crystal  space group  case  method  remark  m_h* (harmonic average over directions) [m₀]
Na₂H₄InO₄Br  P4/nmm, tetragonal  constrained to the Na₂H₄InO₄Cl lattice  LDA  doubtful  1.305